Computed values

The (111) surface of AuSn2 (Fm-3m) (11.6 Å film) was studied in r²SCAN+SOC, where its average DOS within approximately ±0.2 eV of the Fermi level equals 0.370 states/eV per atom.